First-principles data

the Σ17(334)[1-10] STGB in fcc Ir was studied in r2SCAN + Landauer transport (remark: this method missed its lab check; may not be converged), where its specific resistance (resistance × area) equals 0.436 fΩ m², its mean electron reflection probability equals 45.5 % and its conductance per area from the Landauer formula equals 1.046 ×10¹⁵ S/m².